With HSE, we obtain for Br<sub>O</sub> in monoclinic HfO<sub>2</sub> (charge +2, spin 1/2, on the O site with 3 Hf at a mean 2.08 Å, about C1 symmetry, nucleus: Br with 2 O at 2.34 to 2.55 Å and 4 Hf at 2.52 to 3.00 Å, part of the defect, 2.34 Å from the atom with the most spin) (remark: this charge is never the stable one; the isotropic part lacks core polarization) an isotropic hyperfine coupling constant a<sub>iso</sub> of ⁷⁹Br of 194 MHz and an anisotropic ⁷⁹Br hyperfine constant b (A∥ = a + 2b) of 300 MHz.